Computed values

DFT (PBEsol) predicts that the (110) surface of MnFe3Ni (I4mm) (5.9 Å film) (remark: doubtful) has a workfunction of 4.9 eV. hybrid DFT (HSE06) predicts that a silicon-for-indium substitution in tetragonal GaInPd2 (P4/mmm) (site fraction 1/8) has a substitution energy of 1.1 eV. PET-OMat-S (machine-learned potential) gives monoclinic Ni3RuW (Cm) a v_t (polycrystal) of 2.793 km/s and a θ_D from the mean sound velocity of 402.2 K. B3LYP+SOC predicts that a neutral vacant selenium site (next to 1 Hg and 3 Zn) in orthorhombic HgSe2Zn (Pmn2_1) (32 atoms/cell) has a computed largest spacing between adjacent energy levels near the Fermi level of 1.543 eV and a computed energy gap between occupied and unoccupied states of 1.543 eV.